The reaction N-H* + Hf(NMe2)4 → N-Hf(NMe2)3* + HNMe2 (Hf(NMe2)4 = tetrakis(dimethylamido)hafnium) on θ-TaN(0001) with a complete NH layer occupying the sites of the next N layer (0.89 nm² supercell) was studied in r2SCAN+rVV10 (remark: its electronic state is in doubt), where its length of the new Hf-N bond in the product equals 2.19 Å.